Computed values

| crystal | symmetry | case | method | remark | result |
|---|---|---|---|---|---|
| the reaction TaCl5* → TaCl4* + Cl* on Si-terminated TaSi2(10-12) precovered with 13.8 H per nm² | - | 1.53 nm² cell | RPBE//rev-vdW-DF2 | the surface itself rearranges; any barrier to entering the layer is left out | transition-state level on the energy profile, with the gas-phase reactant as zero 1.28 eV |
| otherwise H-covered Si(110) | - | reaction C2H4(g) → C2H4* (addition to dangling bonds; one C atom bonds to each site) at two top atoms that face each other across a trough (bare Ge and bare Ge), 1.25 nm² cell | r²SCAN+rVV10 | - | ΔZPE‡ (transition state minus adsorbed state) -0.02 eV; ZPE correction to the apparent activation barrier, measured from the separated reactants 0.05 eV; zero-point vibrational energy (ZPVE) correction to the adsorption energy of the reactant before it reacts 0.07 eV; zero-point energy correction to the reaction energy from the separated reactants to the product 0.11 eV |
| amorphous In-Ga-Zn-O (In:Ga:Zn = 2:3:1) | - | O atom (bonded to 1 In and 2 Ga at 1.84 to 2.15 Å) (the higher in coupling of 2 such), quenched structure 7, no defects | r²SCAN with semicore states | such values missed their lab check; a learned potential made the glass | ¹⁷O quadrupolar coupling constant C_Q 4.60 MHz |
| isolated Cr adatom at the A-type step (square microfacet) of Ir(111) | - | - | PBEsol | the same calculation in r2SCAN+rVV10 missed its lab check on barriers | Ea for hopping on the upper terrace 0.239 eV; ledge diffusion barrier, hopping at the foot of the step 0.764 eV; downhill hopping barrier across the step, from the upper edge 0.472 eV; EES (hopping), descent saddle relative to terrace saddle 0.203 eV; energy barrier for an adatom at the upper step edge to descend by exchange with a step-edge atom 0.795 eV; Ehrlich-Schwoebel (ES) barrier, exchange mechanism, as descent saddle minus terrace saddle 0.525 eV |
| OOH adsorbed on Ru(0001) precovered with 5.9 CH3 per nm² | - | 1.02 nm² cell | RPBE//rev-vdW-DF2 | the same calculation in rev-vdW-DF2 missed its lab check on clean surfaces; an adsorbed state may be short-lived; a bond is so stretched that an adsorbate may be little more than its pieces; includes a transfer of charge that depends on the cell, and is probably overstated | change in adsorption energy relative to the clean surface (positive = weaker binding) 0.48 eV |
| a-InGaO (In:Ga = 1:5) | - | O atom (bonded to 1 In and 2 Ga; 3.79 Å from the defect) at an O vacancy (charge 0; the missing O was bonded to 1 In and 2 Ga; nearest metals In at 1.4 Å, Ga at 1.5 Å, Ga at 2.5 Å, In at 3.4 Å and Ga at 3.6 Å) | r²SCAN | not checked against measurements; a learned potential made the glass; with the core hole its sign may differ | O 1s binding energy shift in the initial-state approximation, relative to the O mean in the pristine film -0.43 eV; initial-state O 1s core-level binding energy shift relative to the same atom in the defect-free structure -0.09 eV |
| hexagonal La2O3 | P-3m1, no. 164 | Si at the La position, overall spin moment 1 μB when the defect charge is 0, 0 μB when it is -1, metastable arrangement when it is -1 | DD-r²SCAN | one charge is never the lowest (negative U); depends on the cell's size; such barriers missed their lab check, and real ones can be far lower | classical barrier for electron capture at charge state 0 (configuration-coordinate diagram) 0.00 eV; Marcus barrier height for electron trapping at the defect with charge 0 0.00 eV |
| Al2MgO4 spinel | Fd-3m, no. 227 | Pb at the Al position | HSE06 | - | nearest-neighbor Pb-O distance (charge state +1) 2.10 Å; off-centre displacement of the Pb atom at charge +1 0.01 Å; nearest-neighbor Pb-O distance (charge state -1) 2.33 Å; off-centre displacement of the Pb atom at charge -1 0.10 Å; nearest-neighbor Pb-O distance (charge state -2) 2.37 Å; off-centre displacement of the Pb atom at charge -2 0.00 Å |
| MgZn3Se4 | P-43m | interstitial Ar, an ordered alloy, with the pure elements as reservoirs | rev-vdW-DF2 with HSE06 band edges | a lower state may be missing; not checked against measurements | formation energy with the Fermi level at midgap 3.24 eV; favored charge state for the Fermi level at the gap center 0.00 e |
| Mn adatom at a close-packed Rh(100) step | - | - | PBEsol | - | ΔE(terrace → step foot) -0.444 eV |
| isolated Na adatom on θ-TaN (0001) whose next N sites are all taken by NH | - | - | rev-vdW-DF2 | an idealized termination | nearest-neighbour distance to H at the preferred adsorption site 2.27 Å; height h at the preferred adsorption site, above the top atom of the clean surface 0.56 Å; Bader charge in the ground-state adsorption site 0.83 e; unsigned Hirshfeld spin moment of the adatom in its ground-state adsorption site 0.00 μ_B |
| YF3(010) slab | - | reaction Y* + 3 F* + 2 SiBr4(g) → Y vacancy + YFBr2(g) + 2 SiFBr3(g) at a top Y atom (originally bonded to 8 F), in-plane supercell area: 1.66 nm2 | r²SCAN+rVV10 | this method missed its lab check on which materials etch | overall reaction energy per atom removed 5.40 eV |